## wurtz-stannite ZnAg2SiS4
SCAN+rVV10 results
reciprocal of the direction-averaged inverse hole effective mass: 1.037 m₀

## BeSrSbH [P3m1]
TASK results
reciprocal of the direction-averaged inverse hole effective mass: 0.334 m₀